First-principles data

With LDA, we obtain for ScAuSi(112̄0) (P6̄m2) (6.3 Å film) an electronic DOS in a window of about ±0.2 eV centered on the Fermi energy of 0.545 states/eV per atom. With HSE06, we obtain for a (111) film of Pd₂Ni₆N (about 8 Å thick (on the ordered crystal's own axes), with V for the outermost Ni) an electron work function of 4.9 eV. Calculations on neutral V_Cu (6-fold site) in Cu₇BiO₁₂ (Im3̄) (40-atom cell) with HSE06 yield an electronic DOS in a window of about ±0.4 eV centered on the Fermi energy of 0.176 states/eV per atom. With HSE06, we obtain for a neutral Se vacancy (next to 3 In and 3 Sb) in a sheet of InSbSe3 (20-atom cell) a conduction band minimum below the vacuum level of 4.5 eV. Calculations on a sheet of Ti₂Pt₃Se₁₀ (C2/m) (2 layers) with LDA yield an IP of 5.4 eV. Calculations on I_Se (site 1 of 3) in Cd₄Hg₂S₃Se₃ (Pmm2) (1 in 6) with LDA yield a substitution energy E_sub of 0.6 eV. Calculations on Na₆CdGe₂(010) (C2/m) (5.2 Å film) with r2SCAN+SOC yield an electronic DOS in a window of about ±0.2 eV centered on the Fermi energy of 0.214 states/eV per atom. With LDA, we obtain for a neutral Ga-on-P antisite (next to 3 B) in GaB3N2P2 (Cm) (32-atom cell) an electronic DOS in a window of about ±0.4 eV centered on the Fermi energy of 0.070 states/eV per atom. Calculations on CaMgAg₄Au (I4̄m2) with HSE12s yield a volume per atom of 20 Å3/atom. Calculations on neutral V_Nb (site 1 of 4) in TiNb₁₅ (Pm3̄m) (32-atom cell) with HSE06 yield an electronic DOS in a window of about ±0.4 eV centered on the Fermi energy of 1.067 states/eV per atom. Calculations on WMoPt₄(110) (P4/mmm) (3.9 Å film) with r2SCAN yield a calculated band gap of 0.0 eV. Calculations on Cr substituting for Ru in L12 NbRu3 (Pm-3m) (1 in 24) with MS-PBEl (remark: doubtful) yield a total spin magnetic moment of the cell of 2.152 μB. With HSE06, we obtain for rubidium hyperoxide(010) (C2/c) (4.5 Å film) (remark: doubtful: it includes the strain energy of another functional's geometry) an E_surf of 0.1 J/m^2. With LDA, we obtain for S_N in InAl₂NAs₂ (Cm) (1 in 6) a substitution energy E_sub of -0.3 eV. Calculations on S_O in LiNbO3-type zinc metagermanate (1 in 24) with HSE06 yield a calculated largest spacing between adjacent energy levels near the Fermi level of 2.738 eV and a calculated HOMO-LUMO gap of 2.738 eV. With r2SCAN, we obtain for ScRh2Sn (P4/mmm) an a-axis length of 4.322 Å, a unit-cell parameter c of 3.531 Å, a mass per unit volume of 9.303 g/cm^3, a mean NN distance of 2.790 Å and an average distance between Rh and its 8 nearest neighbours of 2.790 Å. With PBEsol, we obtain for Ba_Ca in Ca₂CoC (I4̄2d) (1 in 12) a substitution energy E_sub of 0.5 eV. With HSE06, we obtain for Cs₂SrSn₂S₄(110) (C2/m) (7.9 Å film) a calculated smallest direct gap of 2.238 eV. Calculations on strontium hexafluorogermanate(110) (Fm3̄m) (8.9 Å film) with PBEsol yield a calculated smallest direct gap of 4.579 eV. With PBEsol, we obtain for Ru_Ge in Fe₁₃Ge₃ (Pm3̄m) (1 in 6) a substitution energy E_sub of 1.2 eV. Calculations on KAgInCl₆ (C2) with r2SCAN+SOC yield an electronic DOS in a window of about ±0.2 eV centered on the Fermi energy of 0.603 states/eV per atom. Calculations on Be_Co in γ′-TaCo₃ (4.17% Be) with HSE03 yield an electronic DOS in a window of about ±0.4 eV centered on the Fermi energy of 0.405 states/eV per atom. Experimentally, undoped Sr3V2O8 (rhombohedral, R-3m) has an optical gap of 3.85 eV (fundamental absorption boundary, optical absorption). With HISS, we obtain for Hf_V in strontium orthovanadate (R3̄m) (1 in 4) a calculated largest spacing between adjacent energy levels near the Fermi level of 4.658 eV, a total spin magnetic moment of the cell of 1 μB and a maximum atom-resolved spin moment of 0.283 μB. With HSE06, we obtain for Zr₂Ti₃Ge₄(010) (P2₁/c) (3.4 Å film) a calculated band gap of 0.0 eV. With SOGGA, we obtain for TiPd₁₂Sn₃ (P4/mmm) an electronic DOS in a window of about ±0.4 eV centered on the Fermi energy of 0.350 states/eV per atom. With HSE06, we obtain for the (010) surface of LiLa2SbO6 (P21/c) (11.5 Å film) an IP of 6.6 eV. Calculations on S substituting for As (site 1 of 5) in In2Al5P2As5 (R3m) (1 in 20) with HSE06 yield a substitution energy E_sub of 0.6 eV. Calculations on Sn substituting for Bi in KBiO2 (C2/c) (1 in 8) with r2SCAN yield a total spin magnetic moment of the cell of 1 μB and a maximum atom-resolved spin moment of 0.128 μB. With r2SCAN, we obtain for Au₂Ag(100) (Cmcm) (8.2 Å film) an E_surf of 1.1 J/m^2. Calculations on Tl₂MnSnCl₆ (R3̄) with r2SCAN+rVV10 (remark: not the ground state) yield a magnetization M of 0.5 Bohr magnetons per atom. Calculations on Nb₃WCN₃(112̄0) (P3m1) (5.9 Å film) with r2SCAN+D3(BJ)-ATM yield an E_surf of 3.5 J/m^2. Calculations on SrCuNiP₂ (I4̄m2) with HSE06 yield a calculated band gap of 0.0 eV.